DFT results

crystal  space group  system  functional  remark  result
YRh2Ga2 (100)  P4/nmm  6.3 Å thick film  HSE06 hybrid DFT  doubtful: it includes the strain energy of another functional's geometry  γ_surf 1.50 J m-2
Ag7Cu  P4/mmm  neutral B at an interstitial site, 32-atom host supercell, Cu-rich regime  MACE-MPA-0 (machine-learned potential)  -  energy of formation 1.50 eV